Calculated properties

crystal; space group; functional; result
TlRbGe2F6; C2/c; DFT-r2SCAN; "mean Bader effective charge QB of Rb 0.92 e; mean Bader effective charge QB of Tl 0.85 e; mean Bader effective charge QB of Ge 1.46 e; mean Bader effective charge QB of F -0.78 e"
Ca2PtAl; R3m; r²SCAN+rVV10; "mean Bader effective charge QB of Ca 1.12 e; mean Bader effective charge QB of Pt -3.44 e; mean Bader effective charge QB of Al 1.20 e"
PtC4O2N2H10Cl2; P-1; r²SCAN+rVV10; "mean Bader effective charge QB of N -0.68 e; mean Bader effective charge QB of H 0.19 e; mean Bader effective charge QB of Pt 0.74 e; mean Bader effective charge QB of C 0.31 e; mean Bader effective charge QB of O -0.75 e; mean Bader effective charge QB of Cl -0.52 e"
Hf-Mn-Co compound Hf3Mn2Co; Pmmm; DFT-r2SCAN; "mean Bader effective charge QB of Hf 1.15 e; mean Bader effective charge QB of Mn -1.07 e; mean Bader effective charge QB of Co -1.31 e"
Ba3LaTi2O9 (barium lanthanum titanium oxide); P-3m1; DFT-r2SCAN; "mean Bader effective charge QB of Ba 1.58 e; mean Bader effective charge QB of La 2.09 e; mean Bader effective charge QB of Ti 2.31 e; mean Bader effective charge QB of O -1.27 e"
Nb4C3N; P2/c; DFT-r2SCAN; "mean Bader effective charge QB of Nb 1.84 e; mean Bader effective charge QB of C -1.88 e; mean Bader effective charge QB of N -1.74 e"
SbNH3F6; C2/c; r²SCAN+rVV10; "mean Bader effective charge QB of Sb 3.42 e; mean Bader effective charge QB of N -0.78 e; mean Bader effective charge QB of H 0.56 e; mean Bader effective charge QB of F -0.72 e"
Ti6Rh2N; P21/c; DFT-r2SCAN; "mean Bader effective charge QB of Ti 1.17 e; mean Bader effective charge QB of Rh -2.49 e; mean Bader effective charge QB of N -1.94 e"
MnIn5Br8 (manganese indium bromide); R3m; r²SCAN+U+rVV10; "mean Bader effective charge QB of Mn 1.30 e; mean Bader effective charge QB of In 0.81 e; mean Bader effective charge QB of Br -0.67 e"
Na-Pd-Pb compound Na2PdPb; C2/m; DFT-r2SCAN; "mean Bader effective charge QB of Na 0.77 e; mean Bader effective charge QB of Pd -0.77 e; mean Bader effective charge QB of Pb -0.76 e"
ZnMoO4 (zinc molybdenum oxide); C2/c; r²SCAN+rVV10; "mean Bader effective charge QB of Zn 1.44 e; mean Bader effective charge QB of Mo 2.81 e; mean Bader effective charge QB of O -1.06 e"
Ca-Mg-Au-Ga compound CaMgAuGa; Amm2; DFT-r2SCAN; "mean Bader effective charge QB of Ca 1.36 e; mean Bader effective charge QB of Mg 1.38 e; mean Bader effective charge QB of Au -2.23 e; mean Bader effective charge QB of Ga -0.52 e"